α-quartz-type GaAsO4: calculated and measured properties

Lattice constant a: experiment: 5 Å (low quartz type) | calculated: PBE 5.115 Å
Formation energy: experiment: -240.6 kcal/mol, or -1.739 eV/atom (formation enthalpy, 298 K) | calculated: SevenNet-l3i5 (machine-learned potential) -1.475 eV/atom; PBE -1.47 eV/atom; SevenNet-0 (machine-learned potential) -1.515 eV/atom; HSE06 -1.579 eV/atom; MACE-MPA-0 (machine-learned potential) -1.654 eV/atom